Computed values

| compound | symmetry | case | functional | remark | result |
|---|---|---|---|---|---|
| beta-trisilicon tetranitride | P63/m | In-on-Si substitution (In(Si)), at the chemical-potential limit giving the lowest formation energy, Δμ(In) = 0 eV, Δμ(Si) = -1.6 eV (elemental references) | r2SCAN with HSE06 band edges | not converged with the cell's size; an unsure finite-size correction; not checked against measurements | E_form at the VBM (q = -3) 16.17 eV |
| amorphous Ga-Zn oxide (Ga:Zn = 1:1) | - | O atom (bonded to 2 Ga and 2 Zn; to 2 Ga and 1 Zn without the defect; 2.82 Å from the defect) at an O vacancy (charge +2; the missing O was bonded to 1 Ga and 3 Zn; nearest metals Zn at 2.0 Å, Zn at 2.3 Å, Zn at 2.5 Å, Ga at 3.2 Å and Ga at 3.2 Å) | r2SCAN | not checked against measurements; a learned potential made the glass; includes a lasting rearrangement of the glass; without the cell's charged background, about 0.2 eV higher per unit of positive charge; with the core hole its sign may differ | O 1s BE shift (initial state only) vs. mean O BE of the defect-free film 0.84 eV; O 1s BE shift (initial state only, same atom, defective minus pristine) 1.01 eV |
| the reaction CNH2* → CNH* + H* on N/Ti-terminated TiN(100) | - | - | harmonic transition-state theory on RPBE//rev-vdW-DF2 | - | log10 kf(200 °C) in s⁻¹ 3.7; log10 kf(300 °C) in s⁻¹ 5.3; log10 kf(400 °C) in s⁻¹ 6.5; log10 of the reverse rate constant in s⁻¹ at 300 °C, per site at unit coverages 6.2 |
| reaction AlH(Cp)* → Al(Cp)* + H* on Al-terminated Al3Ti(110) | - | - | rev-vdW-DF2 | this method puts whole depositions too far uphill | ΔE of reaction with adsorbates at infinite separation 0.02 eV |
| clean Rh(111) surface | - | surface Rh atom (bonded to 9 Rh, and to As of the adsorbate; 0.1 Å above the adsorbate-free surface's top heavy atom) beside intact adsorbed AsH3, coverage = 1.01/nm2 | r2SCAN+rVV10 | at best metastable, as a reacted form is lower | length of the shortest rhodium–rhodium bond 2.70 Å; d_max(Rh–Rh) 2.73 Å; Rh(surface)-As(adsorbate) bond distance 2.34 Å |
| ordered Ge0.25Si0.75 | P-4m2 | K-on-Si substitution (K(Si)), ordered alloy, Wyckoff position 2g with 2 Si and 2 Ge neighbors at an average distance of 2.38 Å | HSE06 | this charge state isn't settled | nearest-neighbour K–Ge distance, charge state -2 3.10 Å; displacement of K from the lattice site in charge state -2 1.11 Å |
| gas-phase ion-pair production with cation rearrangement (e⁻ + GaH2(NiPr2) → GaH2⁻ + NiPr2⁺ + e⁻) | - | - | B2GP-PLYP-D3(BJ)//ωB97X-D3(BJ) | not checked against measurements | thermodynamic threshold energy at 0 K 7.47 eV |
| loss of I⁻ from FeI(CO)4 on gas-phase electron attachment to leave neutral Fe(CO)4 | - | - | ωB97M-V//ωB97X-D3(BJ) | not checked against measurements; a ground state's spin is unsure | thermodynamic threshold energy at 0 K -0.75 eV |
| the aqueous equilibrium NH4⁺ ⇌ NH3 + H⁺ | - | - | LC-ωPBE-D3(BJ)/SMD//B3LYP-D4 with no outer waters and a literature proton hydration energy | the same calculation in ωB97M-V/SMD missed its lab check; the method's mean absolute error on like measurements is 3.8 log units | dissociation constant (pKa, 25 °C) 9.1 |
| suspended 6-cation-layer-thick TiO2 membrane cut parallel to the (001) plane of anatase (I41/amd) | - | biaxial strain ε = +2%, bare surfaces | HSE06 on r2SCAN+rVV10 geometries | not checked against measurements; the k-mesh can miss a band edge | IP (average of both sides) 7.34 eV; electron affinity E_vac − EC (avg. of both sides) 4.17 eV; calculated band gap (counting any surface states) 3.17 eV |
| a-InGaZnO4 | - | Zn atom (bonded to 4 O; to 5 O without the defect; 2.48 Å from the defect) at an O vacancy (charge 0; the missing O was bonded to 1 In and 3 Zn; nearest metals Zn at 1.7 Å, Zn at 1.9 Å, In at 2.0 Å, Zn at 2.5 Å and Ga at 3.5 Å) | r2SCAN | not checked against measurements; a learned potential made the glass; it may ionize in a larger cell; with the core hole its sign may differ | Zn 1s BE shift (initial state only) vs. mean Zn BE of the defect-free film 0.08 eV; Zn 1s BE shift (initial state only, same atom, defective minus pristine) 0.22 eV |
| amorphous Al2O3 slab with an areal density of 7.2 OH per nm² | - | etch step *Al + *OH + HCl(g) → *Al-Cl + H2O(g) (HCl turning OH into H2O), 1.11 nm² surface cell | RPBE//r2SCAN+rVV10 | not checked against measurements; one patch of a glass that a learned potential made; the surface is metastable, as it has a lower form | ΔEr from isolated reactants to desorbed products -0.41 eV; reaction energy before product desorption, relative to the separated reactants -0.27 eV; desorption energy of the volatile product -0.14 eV |
| Al2O3-covered 4H-SiC(0001) | - | model's 2 O atoms bonded to one Al and one C in the amorphous Al2O3 in a stack | PBEsol on HSE06 geometries | atoms' shifts narrowly missed their lab check; one small model of the interface | mean initial-state O 1s core-level shift (CLS), referenced to the average BE inside the a-Al2O3 0.24 eV; minimum O 1s binding-energy shift in the initial-state approximation, referenced to the mean line inside the amorphous Al2O3 layer 0.07 eV; upper end of the range of initial-state O 1s binding-energy shifts from the average line inside the a-Al2O3 0.40 eV |
| amorphous In-Ga-Zn-O (In:Ga:Zn = 1:1:2) | - | In atom (neighbours O at 2.08, 2.11 and 2.15 Å; nearest metal Zn at 2.70 Å; 2.45 Å from the defect) with the most spin in its sphere at an O vacancy holding one H (charge 0; as H on metal; the missing O was bonded to 1 In, 1 Ga and 2 Zn; nearest metals Ga at 1.8 Å, Zn at 2.3 Å, In at 2.5 Å, Zn at 2.5 Å and Ga at 3.4 Å) | r2SCAN | not checked against measurements; a learned potential made the glass; this method's Ga and In couplings were 30 to 70% too small in two measured radicals; the isotropic part lacks core polarization; this form is never the stable one in HSE06 | isotropic ¹¹⁵In HFCC 5385 MHz; ¹¹⁵In A-tensor principal value (smallest by absolute value) 5291 MHz; principal value of A(¹¹⁵In) with the second-largest magnitude 5295 MHz; largest-magnitude principal value of the ¹¹⁵In hyperfine tensor 5568 MHz |
| gaseous In(dmp)3 | - | dmp: 3-dimethylaminopropyl | PBE0-D3(BJ) | - | shortest In-C bond in the coordination sphere of the central atom 2.195 Å; longest center-to-ligand In-C distance 2.213 Å; shortest In-N bond in the coordination sphere of the central atom 2.575 Å; longest center-to-ligand In-N distance 3.589 Å; central In atomic charge from intrinsic atomic orbitals 0.77 e; central-atom In charge from Bader charge analysis 1.30 e |
| F on O's site in amorphous In-Ga oxide (In:Ga = 1:1) | - | at an O site originally bonded to Ga at 1.82 Å, In at 2.03 Å, Ga at 2.11 Å, Fermi level at the conduction band minimum, against ½F2 and ½O2 | DD-PBE0 | a learned potential made the glass; not checked against measurements; one site in one model | formation energy at charge +1 -0.48 eV |